Computed values

compound & case & functional & remark & binding energy offset of the ruthenium 3d5/2 photoemission peak from the substrate's own peak [eV] & Ru 3d5/2 initial-state shift vs. the substrate line [eV] & final-state contribution to the Ru 3d5/2 core-level shift relative to the substrate peak [eV] \\
\hline
pristine RuAl(110) & surface Ru atom (bonded to 6 Al and 4 Ru, and to 2 C and Co of the adsorbate; 0.3 Å above the adsorbate-free surface's top heavy atom) beside reacted CoCp2 (split into C10H8Co (on Ru) and 2 × H (on Ru)), coverage 1.00 per nm² & r2SCAN ΔSCF on r2SCAN+rVV10 geometries & its lab check passed, but had no case like this; other products may be lower & 0.48 & 0.54 & -0.06 \\